r²SCAN predicts that Al3NbO6 (R3m) (temperature: 300, grain: 20) has a share of the heat-carrying phonons' scattering that is by four-phonon collisions at 300 K by the Boltzmann equation in r2SCAN of 5 % and a free path beyond which half of the heat is carried at 300 K by the Boltzmann equation in r2SCAN of 25.5 nm. r²SCAN predicts that HBO2 (Pc) has a density of 2.67 g/cm³ and a cohesive energy of 5.50 eV/atom. In the lab, HBO2 (cubic, P-43n) shows a density of 2.487 g/cm³ (single crystal).